Q: What does ωB97X-D3(BJ) give for gaseous AsBr2⁻ (singlet, anion of: arsenic dibromide) (remark: a ground state's spin is unsure)?
A: The harmonic wavenumber (mode 1 of 3 in ascending order) is 91 cm-1, the harmonic wavenumber (mode 2 of 3 in ascending order) is 250 cm-1 and the harmonic wavenumber (mode 3 of 3 in ascending order) is 269 cm-1.

Task: estimate the LDA result for polar orthorhombic ZrO₂ (space group 29) with cation-site Ba at 3.12% and compensating O vacancies on 1.56% of the O sublattice (σ = 0, Zr₃₁BaO₆₃ SQS (one configuration), monodomain, direction 1 = longest axis, direction 3 = +P defined from the fluorite structure) (remark: not checked against measurements).
Answer: piezoelectric constant d33 -3.7 pm/V, piezoelectric constant d31 -0.3 pm/V, piezoelectric constant d32 -4.1 pm/V, piezoelectric constant d15 -2.0 pm/V, piezoelectric constant d24 8.2 pm/V and piezoelectric constant d33,f of a clamped film (along c) -5.18 pm/V

Task: estimate the HSE06 (relaxed in HSE06) result for interstitial chlorine in amorphous indium gallium zinc oxide (In:Ga:Zn = 5:1:3) (at a site where it rests at charge -1 as a chloride ion, with Cl bonded to Zn at 2.49 Å, Zn at 2.72 Å, In at 2.74 Å, Fermi level at the conduction band minimum, against ½Cl2) (remark: a learned potential made the glass; not checked against measurements; one site in one model).
Answer: formation energy (charge -1) -0.20 eV

Q: What does r2SCAN give for HfO2 (space group P21/c) (baddeleyite structure, axes a < b < c, β = 100°, in tension along [010], other stresses relaxed)?
A: The distance between the Hf-O neighbours that the load stretches most (at 0% tensile strain) is 2.231 Å, the distance between the Hf-O neighbours that the load stretches most (at 1% tensile strain) is 2.238 Å, the distance between the Hf-O neighbours that the load stretches most (at 2.5% tensile strain) is 2.250 Å, the distance between the Hf-O neighbours that the load stretches most (at 5% tensile strain) is 2.281 Å, the distance between the Hf-O neighbours that the load stretches most (at 7.5% tensile strain) is 2.330 Å and the distance between the Hf-O neighbours that the load stretches most (at 8.8% tensile strain) is 2.372 Å.

Task: estimate the r2SCAN result for the Ca self-interstitial (Caᵢ) in CaSi (space group #63) (remark: not checked against measurements; a lower path may exist; uses lower magnetic states in which it wasn't relaxed).
Answer: migration volume (along b) 16.7 Å³, Vineyard attempt frequency (along b) 6.6 THz and magnitude of the saddle's imaginary frequency (along b) 1.6 THz

Task: estimate the transition-state theory on rev-vdW-DF2//r2SCAN+rVV10 (no better than guessing on published processes) result for the initial uptake of MoCl5 after the inhibitor butylphosphonic acid (100 Pa; a layer with a one-molecule gap in each cell wherever it stays) on clean (001) surface of C54-phase TiSi₂ compared with an amorphous SiO₂ surface bearing 4.1 OH/nm² (at 10 Pa precursor) (remark: this method missed its lab check on sticking probabilities; first steps on ideal surfaces, not a film's selectivity; one patch of a glass that a learned potential made; the slab has a lower form; this approach missed its lab check on selectivity).
Answer: log10 of the uptake rate on TiSi2(001) over that on SiO2 (250 °C) 0.9

Q: What does RPBE//rev-vdW-DF2 give for CH₂C(C)C(C)CH₂O(ads) → CH₂C(C)C(C)CH₂(ads) + O(ads) on Ru(0001) at an O precoverage of 11.8 nm⁻² (periodic surface cell of 1.02 square nanometres)?
A: The activation barrier from the adsorbed reactant is 0.67 eV, the reverse activation barrier from the separately adsorbed products is 1.85 eV and the energy of the transition state less that on the clean surface, both relative to the gas is 3.64 eV.

Q: What does LDA give for brookite TiO2 with 2 Hf for Ti in 8 formula units (one quasi-random cell, stress-free) (remark: the same calculation in r2SCAN+rVV10 missed its lab check; these methods wrongly put other TiO2 phases below rutile; the brookite cell's phonons weren't tested)?
A: The energy relative to the rutile phase is -38.9 meV per formula unit.

Q: What does HSE06 on r2SCAN geometries give for an O atom (bonded to 2 In and 2 Zn at 1.94 to 2.22 Å) in amorphous In-Ga-Zn oxide (In:Ga:Zn = 3:1:2) (defect-free, quenched sample 5) (remark: such values missed their lab check; a learned potential made the glass)?
A: The quadrupole coupling C_Q of ¹⁷O is 3.53 MHz.

Q: What does scalar-relativistic CCSD(T) give for a single gas-phase pair of neutral Sb and La atoms (lowest electronic state found, head-on collision, vs. center-of-mass energy) (remark: not checked against measurements)?
A: The distance of closest approach (at 1000 eV) is 0.746 Å and the distance of closest approach (at 3000 eV) is 0.536 Å.

Q: What does r2SCAN+rVV10 give for the etch step (*Si)2GeF2 → the surface without it + GeF2(g) (GeF2 leaving; once the site has reacted with 1 F2) on Si₀.₅Ge₀.₅(100)-(2×1) with one F per dimer atom (site with one Ge atom initially bonded to two F (1.72, 1.77 Å) and two Si (2.39, 2.40 Å), 1.22 nm² surface cell) (remark: one random arrangement of the alloy)?
A: The zero-point correction to the activation barrier is -0.05 eV and the zero-point correction to the reaction energy (to the separated products) is -0.09 eV.

Task: estimate the HSE06 on r2SCAN geometries result for ZnO (P63mc) with Al on 2.08% of the Zn sites (8.8×10²⁰ cm⁻³) (periodic array of neutral dopants, at the undoped r2SCAN lattice, no spin-orbit coupling) (remark: not checked against measurements).
Answer: band velocity relative to the undoped band's (corrected for the array's band folding, at the Fermi surface) 1.02, spectral weight kept by the unfolded band (at the Fermi surface) 99 %, share of the band on Al (at the Fermi surface) 0.5 % and share of the band on the replaced atom before doping (at the Fermi surface) 1.0 %